Computed values

At the HSE06 level, AlLiTe₂ [No. 122] shows a calculated minimum direct band gap of 3.09 eV. At the HSE06 level, F₂O₃Rb₆Te₂ [No. 8] shows a calculated minimum direct band gap of 3.19 eV. At the PBEsol level, CsKS [No. 62] shows a calculated minimum direct band gap of 2.48 eV. At the HSE06 level, BrGaO [No. 59] shows a calculated minimum direct band gap of 4.18 eV. According to B3LYP, BeWN2 [R3m] has a calculated minimum direct band gap of 2.42 eV and a theoretical density of 10.18 g/cc. At the HSE06 level, scheelite-type O₄VY [No. 88] shows a calculated minimum direct band gap of 4.40 eV. In experiments on O4VY (I41/amd), the optical gap is 4.0 eV (approximate absorption edge). At the HSE06 level, Mg₂NPZn [No. 123] shows a calculated minimum direct band gap of 1.17 eV, a theoretical density of 3.78 g/cc and a ΔE vs. competing phases of 187 meV/atom. At the HSE06 level, Ga₄S₃Se [No. 160] shows a calculated minimum direct band gap of 2.29 eV.